Calculated properties

| Formula | Case | Functional | Remark | Common logarithm of the forward reaction rate coefficient (per second, from the adsorbed state) at 250 °C |
|---|---|---|---|---|
| a-Si3N4 with 4.3 NH2/nm² and 4.3 NH/nm² | reaction [C4H8O]* + Mo(CO)6 → [C4H8O]Mo(CO)5* + CO at a full inhibitor layer of butanal (bound by butanal → C4H8O*; 0.9 per nm²), cell footprint 1.16 nm², gas pressure set to 10 Pa | transition-state theory on rev-vdW-DF2//r²SCAN+rVV10 | not checked against measurements; a higher saddle may lie on the way; from a constrained structure, not a true saddle; its edge-sharing tetrahedra may be unusually reactive; one patch of a glass that a learned potential made; the slab has a lower form; with estimated vibrations | -11.1 |